Calculated properties

[r²SCAN with independent particles and G0W0's gap, at long wavelengths] NaAs in P21/c, gap: G0W0, wavelength: 589, thickness: 100: zero-frequency IPA refractive index n(0) = 2.87, Δn(ω→0) in the IPA = 0.359
[r²SCAN with independent particles and HSE06's gap, at long wavelengths] MoGa4Ca3O12 in Ia-3, gap: HSE06, wavelength: 589, thickness: 500: zero-frequency IPA refractive index n(0) = 2.06, Δn(ω→0) in the IPA = 0.000